Computed values

compound & symmetry & theory & result \\
\hline
Rb3WI2F6 & C2/m & r2SCAN+U & conduction-band effective mass along c 16 m₀ \\
Rb3ScSb2Te6 & C2/m & r2SCAN+rVV10 & effective electron mass in the a direction 0.38 m₀; effective mass of electrons along the crystallographic b axis 0.38 m₀; out-of-plane (⊥ ab) electron effective mass m* 7.5 m₀ \\
NH4H2PO3 & P2_1/c & r2SCAN+rVV10 & conduction-band effective mass at 4° from [10−1] 1.4 m₀; conduction-band effective mass at 18° from [101] 3.7 m₀; effective mass of electrons along the crystallographic b axis 4.2 m₀ \\
CaMnOS & Cmc21 & DFT (r2SCAN) & effective electron mass in the a direction 0.70 m₀; conduction-band effective mass along c 2.2 m₀; effective mass of electrons along the crystallographic b axis 4.4 m₀ \\